First-principles data

| compound | space group | experiment | method | result |
|---|---|---|---|---|
| rock salt PbTe | Fm-3m | density = 8.16 g/cm³ (300 K), cohesive energy = 465 kJ/mol (heats of formation) | r2SCAN meta-GGA | crystallographic density Dx 7.96 g/cm³; energy above the convex hull of competing phases -297 meV atom⁻¹; energy of cohesion 3.05 eV per atom |
| NpRhIn5 intermetallic | P4/mmm | - | r2SCAN meta-GGA | crystallographic density Dx 9.36 g/cm³; energy above the convex hull of competing phases -29 meV atom⁻¹; energy of cohesion 3.58 eV per atom; Fermi-level density of states 0.32 per eV per atom |
| lithium gold chloride LiAuCl2 | R-3m | - | r2SCAN+rVV10 | crystallographic density Dx 5.54 g/cm³; energy above the convex hull of competing phases 39 meV atom⁻¹; energy of cohesion 3.21 eV per atom |
| inverse perovskite Sc3AlN | - | - | r2SCAN meta-GGA | crystallographic density Dx 3.42 g/cm³; energy above the convex hull of competing phases -81 meV atom⁻¹; energy of cohesion 5.29 eV per atom; Fermi-level density of states 0.48 per eV per atom |
| WOs2Rh2 intermetallic | P6_3/mmc | - | r2SCAN meta-GGA | crystallographic density Dx 17.96 g/cm³; energy of cohesion 7.04 eV per atom; Fermi-level density of states 0.86 per eV per atom |
| Mg3Ni4O8 | R-3m | - | r2SCAN+U | crystallographic density Dx 5.03 g/cm³; energy above the convex hull of competing phases 1 meV atom⁻¹ |
| CsLi2I3 | P-4m2 | - | r2SCAN meta-GGA | crystallographic density Dx 3.82 g/cm³; energy above the convex hull of competing phases 9 meV atom⁻¹; energy of cohesion 2.78 eV per atom |
| MoNiSi | Pnma | - | r2SCAN meta-GGA | crystallographic density Dx 8.06 g/cm³; energy of cohesion 5.47 eV per atom; Fermi-level density of states 0.55 per eV per atom |